DFT results

crystal	symmetry	case	theory	result
NiZr3Si3	No. 12	(10-1) surface plane, spin polarization neglected	r2SCAN meta-GGA	electron work function 3.54 eV
MgCaBa3Si2N6	No. 43	-	HSE06 hybrid DFT	calculated energy gap 2.89 eV
Ta4Si2Te5S3	P1	-	r²SCAN+rVV10	E_exf per unit area 19.7 meV/Å²
ThBaSbS	No. 129	-	r²SCAN+rVV10	V/N 32.1 A^3/atom
Al33ZnCo13Ti12	No. 123	-	r2SCAN meta-GGA	bulk elastic modulus 147 GPa
Rb4SrO4	No. 66	(010) surface plane	r2SCAN meta-GGA	specific surface energy 0.30 J/m^2
Ba3GeS4	Pmn21	-	HSE06 hybrid DFT	formation energy from the elements -1.82 eV per atom
IrNiSb	No. 194	(10-13) surface plane, spin polarization neglected	r2SCAN meta-GGA	electron work function 4.62 eV